First-principles data

ordered K1.5Li0.5PaSe3 (C2/m) by r2SCAN+rVV10 → electron mass (at 19° from the normal to the ab plane) 9.6 m_e, electron mass (at 19° from a) 14 m_e, electron mass (along b) 21 m_e
MgMnF5 (P-1) by r2SCAN+U → energy of formation -3.20 eV per atom
La6Ir4Ag (Cmcm) by DFT-r2SCAN → volume 28.4 Å³ per atom
CeCr2Si2C (P4/mmm) by DFT-r2SCAN → energy of formation -0.44 eV per atom
Ni7(TeO3)6Cl2 (R-3) by r2SCAN+U → elastic constant (C15) -3.4 GPa
Ca2InSn5 (Pbam) by DFT-r2SCAN → states at Fermi level with spin-orbit coupling 0.45 per eV per atom
Ag6Au5Bi (Cmmm) by DFT-r2SCAN → volume 18.4 Å³ per atom
Rb3AuSe2 (R-3c) by r2SCAN+rVV10 → distance to the next valence band 0.00 eV
CaTiSb3 (Pbcm) by r2SCAN+rVV10 → magnetisation 0.019 T, spin polarisation at Fermi level 8 %
SrMg2Cd4 (I4/mmm) by DFT-r2SCAN → field gradient Vzz (Sr) 0.20 ×10²¹ V/m², field gradient's asymmetry (Sr) 0.00, quadrupole coupling size (Sr) 1.47 MHz, highest NQR line (Sr) 0.246 MHz, field gradient Vzz (Mg) -0.33 ×10²¹ V/m², field gradient's asymmetry (Mg) 0.00
Ba5Zn4Al (P4/mmm) by DFT-r2SCAN → bulk modulus 23 GPa
Y8C3Se3S (R-3m) by DFT-r2SCAN → quadrupole coupling size (S) 0.217 MHz, highest NQR line (S) 0.108 MHz